NiRu in P4/mmm / TM / density of states within about 0.2 eV of the Fermi level: 1.234 states/eV per atom / mean Fermi velocity: 4.047 10⁵ m/s
CaPb3F8 in Pm-3m / HSE06+BSE / binding energy of the lowest direct exciton: 0.991 eV / energy of the lowest bright exciton: 4.794 eV / refractive index at 589 nm with excitons: 1.945